Calculated properties

1. Ta3Zr2Fe2 (space group C2/m), -2.4% biaxial strain in the (001) plane: PET-OMAD-S (machine-learned potential) energy relative to the unstrained cell 10.92 meV/atom, mean in-plane stress, positive in tension -4.381 GPa
2. orthorhombic Ti3MoAl2 (space group Cmmm), ε_biax = -3% in the (100) plane: EAM (force field) energy relative to the unstrained cell 18.79 meV/atom, mean in-plane stress, positive in tension -6.039 GPa
3. monoclinic CsNaZnS2 (space group C2/c), -1.5% axial strain in the [100] direction: MACE-MPA-0+D3(BJ) (machine-learned potential) energy relative to the unstrained cell 0.335 meV/atom, uniaxial stress, positive in tension -0.284 GPa
4. HfZrVS6 (space group P3m1), +6.75% shear strain between [11-20] and [1-100]: MACE-MPA-0+D3(BJ) (machine-learned potential) energy relative to the unstrained cell 13.76 meV/atom, shear stress 3.509 GPa
5. tetragonal Cu3AsSe4 (space group I-42m), +1.5% biaxial strain parallel to (110), zero out-of-plane strain: MACE-MPA-0 (machine-learned potential) energy relative to the unstrained cell 3.525 meV/atom, mean in-plane stress, positive in tension 1.639 GPa
6. CsCuAs (space group C2/m), -0.5% biaxial strain in the (100) plane: HSE12s (remark: doubtful: the k-mesh, or the interpolation on it, may be too coarse) energy relative to the unstrained cell 0.344 meV/atom, mean in-plane stress, positive in tension -0.324 GPa
7. ZrSnSe4, 2D form, +0.5% in-plane biaxial strain: PET-MAD-S 1.6 (machine-learned potential) energy relative to the unstrained cell 0.505 meV/atom, mean in-plane stress, positive in tension 0.376 N/m
8. tetragonal BaSr2Ti3O9 (space group P4/mmm), ε_biax = +1% in the (100) plane: DFT-PBEsol energy relative to the unstrained cell 2.467 meV/atom, mean in-plane stress, positive in tension 3.558 GPa
9. MgBi2O6 (space group P42/mnm), +3% uniaxial strain along [110]: DFT (LDA) energy relative to the unstrained cell 8.301 meV/atom, uniaxial stress, positive in tension 6.709 GPa
10. orthorhombic ordered Ga0.625Al0.375P (space group Amm2), -1% axial strain in the [001] direction: DFT-r2SCAN energy relative to the unstrained cell 0.674 meV/atom, uniaxial stress, positive in tension -1.000 GPa
11. tetragonal Ti4NiRh (space group P4/mmm), ε_biax = -2% in the (001) plane: DFT-r2SCAN energy relative to the unstrained cell 9.973 meV/atom, mean in-plane stress, positive in tension -4.858 GPa
12. orthorhombic Ba2SrTi3O9 (space group Amm2), ε_biax = -4.5% in the (010) plane: rigid-ion Morse (force field) (remark: doubtful) energy relative to the unstrained cell 60.98 meV/atom, mean in-plane stress, positive in tension -18.48 GPa
13. In3AlP2Sb2 (space group P3m1), +0.5% biaxial strain in the (10-10) plane: DFT-r2SCAN energy relative to the unstrained cell 0.406 meV/atom, mean in-plane stress, positive in tension 0.496 GPa
14. monoclinic TiNiCu2 (space group P21/m), ε_biax = +0.5% in the (001) plane: PET-OMAD-S (machine-learned potential) energy relative to the unstrained cell 0.511 meV/atom, mean in-plane stress, positive in tension 1.331 GPa
15. orthorhombic HfPdSi (space group Pnma), +3% biaxial strain parallel to (001), zero out-of-plane strain: DFT-PBEsol energy relative to the unstrained cell 33.87 meV/atom, mean in-plane stress, positive in tension 10.79 GPa
16. rhombohedral Mg2Hg3Zn2Te7 (space group R3m), ε_biax = -0.75% in the (10-10) plane: DFT-r2SCAN energy relative to the unstrained cell 0.830 meV/atom, mean in-plane stress, positive in tension -0.514 GPa